Formula; Space group; Functional; Volume [Å³/atom]
tetragonal IrNa₄O₄; I4/m, #87; r2SCAN; 13.2